| crystal | space group | system | theory | remark | result |
|---|---|---|---|---|---|
| β-LiPb | Pm-3m | - | HSE06 | - | density of states within about 0.4 eV of the Fermi level 0.310 states/eV per atom |
| Hg2InSe | C2/m, monoclinic | - | PET-MAD-S 1.6+D3(BJ) (machine-learned potential) | - | volume 27.7 Å³/atom |
| MgCuAs | P3m1, trigonal | neutral copper monovacancy (VCu) (10-fold site), 54-atom supercell, elemental reference states | LDA | doubtful: it includes the strain energy of another functional's geometry | formation energy -0.27 eV |
| PtPd3Te2Se6 | P1, triclinic | - | rev-vdW-DF2 | - | volume 21.3 Å³/atom |
| PbF3 (001) | Fm-3m, cubic | d_slab = 4.5 Å | PBEsol | - | surface energy 0.24 J/m2 |
| SrTi3O7 | P2_1/m, monoclinic | - | evGW0@PBEsol | - | calculated band gap 5.03 eV |
| calcium orthostannate (Ca2SnO4) | Pbam, orthorhombic | (100) face, d_slab = 8.6 Å | HSE06 | - | mean distance to the nearest neighbour 2.118 Å; distance between the film's outermost nuclei 8.063 Å; shortest distance between two atoms 1.968 Å |
| CsRbHgSn | Amm2, orthorhombic | neutral tin monovacancy (VSn) (6-fold site), 32-atom supercell, elemental reference states | MACE-MPA-0 (machine-learned potential) | - | formation energy 0.88 eV |
| Pt3GeBi5 | P31m, trigonal | - | r²SCAN | doubtful | density of states within about 0.2 eV of the Fermi level 0.458 states/eV per atom |
| Sc5HfN4 (100) | C2/m, monoclinic | d_slab = 20.2 Å | r²SCAN | - | surface energy 1.21 J/m2 |
| ordered Ga0.6Al0.4As0.4Sb0.6 | I-4m2, tetragonal | - | PBEsol+D3(BJ) | doubtful: the gap is so narrow that the bands may be inverted | electron effective mass 0.03 m_e |
| Sc3Ir6AlGa20 | C2, monoclinic | - | r2SCAN+SOC | - | density of states within about 0.4 eV of the Fermi level 0.393 states/eV per atom |
| Hf2CSi | P6_3/mmc, hexagonal | neutral hafnium monovacancy (VHf), supercell size: 32 atoms | SOGGA | - | density of states within about 0.4 eV of the Fermi level 0.303 states/eV per atom |
| Ca5LaN4 (010) | C2/m, monoclinic | d_slab = 7.2 Å | r²SCAN | - | work function 2.26 eV |
| MgZn7Se2Te6 | P1 | neutral Se-on-Te antisite (site 5 of 6), 32-atom cell | PBEsol | - | calculated widest gap near the Fermi level 1.076 eV; calculated gap between filled and empty levels 1.076 eV |
| SrRh6SbAs3 | P-6m2, hexagonal | neutral rhodium monovacancy (VRh) (11-fold site), 33-atom supercell, elemental reference states | MACE-MPA-0 (machine-learned potential) | - | formation energy 1.13 eV |